First-principles data

r2SCAN predicts that a N(C) center in zinc blende germanium carbide (#216) (site fraction 1/16) has a calculated width of the largest electronic gap close to EF of 1.577 eV and a calculated energy of the lowest unoccupied state relative to the highest occupied state of 0.000 eV.